Calculated properties

Compound; Symmetry; Case; Functional; Result
VHfCN; R3m, #160; +1.5% [1-100] uniaxial strain; DFT (r2SCAN); "lattice constant a 3.129 angstrom; unit cell dimension c 14.99 angstrom; ρ 10.11 g/cm³; ⟨d_NN⟩ 2.152 angstrom; distance from vanadium to the closest atom in its first coordination shell 2.106 angstrom; distance from V to its farthest first-shell neighbor 2.210 angstrom"
Ca2NbN3; C2/c, #15; -; DFT (r2SCAN); atomic volume 15.7 Å^3/atom